Simulation summary

DFT (r2SCAN) gives the hydrogen interstitial in ReMo3Si8 [P3221, #154] a binding energy of one added H atom of -1.26 eV, a volume that one added H atom takes up of 4.7 Å³ and a change of the cell's net moment with one H atom added of 0.00 μB.